Calculated properties

## Rh (Fm-3m, no. 225), I_i, another low site, I takes a site of Rh and pushes that atom out, I next to 9 Rh, host Rh displaced off the lattice sites, 0.56 Å from the nearest ideal Rh site
PBEsol on rescaled r2SCAN geometries results
remark: not checked against measurements; the small cell strains the interstitial, raising its energy
relative energy E_rel with respect to the site most favoured by r2SCAN (I with 6 neighbouring Rh, no zero-point correction): 0.10 eV

## NiSi (Pnma, no. 62), F_i, alternative low-energy configuration, F coordinated to 1 Si and 3 Ni, 1.02 Å from the closest Si site of the defect-free lattice
PBEsol on rescaled r2SCAN geometries results
remark: not checked against measurements
relative energy (above r2SCAN's most stable site, which has F next to 1 Si and 2 Ni, host Si displaced off the lattice sites; without zero-point energy): 0.15 eV

## NiAl (Pm-3m, no. 221), N_i, alternative low-energy configuration, N coordinated to 2 Al and 4 Ni, 1.43 Å from the closest Al site of the defect-free lattice
RPBE on rescaled r2SCAN geometries results
remark: not checked against measurements
ΔE without ZPE vs. the lowest-energy r2SCAN site (N next to 2 Ni and 4 Al): 0.07 eV

## Pd2Si (P-62m, no. 189), H_i, alternative low-energy configuration, H coordinated to 3 Pd and 1 Si, 1.66 Å from the closest Pd site of the defect-free lattice
PBEsol on rescaled r2SCAN geometries results
remark: not checked against measurements
relative energy E_rel with respect to the site most favoured by r2SCAN (H with 4 neighbouring Pd, no zero-point correction): 0.04 eV

## MoN (Pnma, no. 62), H_i, other low-energy H position, CN = 1 (N), 1.08 Å to the nearest regular N lattice site
r2SCAN results
remark: not checked against measurements
ΔE without ZPE vs. the lowest-energy r2SCAN site (H next to 3 Mo and 4 N): 0.11 eV

## TiSi2 (Fddd, no. 70), P_i, another low site, P takes a site of Si and pushes that atom out, P next to 5 Si and 5 Ti, host Si displaced off the lattice sites, 0.21 Å from the nearest ideal Si site
r2SCAN results
remark: not checked against measurements; a lower, broken-up form of the interstitial isn't counted
relative energy (above r2SCAN's most stable site, which has P next to 4 Si and 4 Ti, host Si displaced off the lattice sites; without zero-point energy): 0.04 eV

## Cu (Fm-3m, no. 225), F_i, other low-energy F position, CN = 4 (Cu), 1.55 Å to the nearest regular Cu lattice site
RPBE on rescaled r2SCAN geometries results
remark: not checked against measurements
relative energy E_rel with respect to the site most favoured by r2SCAN (F with 6 neighbouring Cu, no zero-point correction): -0.02 eV

## Ti (P63/mmc, no. 194), H_i, other low-energy H position, CN = 4 (Ti), 1.76 Å to the nearest regular Ti lattice site
PBEsol on rescaled r2SCAN geometries results
remark: not checked against measurements
relative energy E_rel with respect to the site most favoured by r2SCAN (H with 6 neighbouring Ti, no zero-point correction): 0.12 eV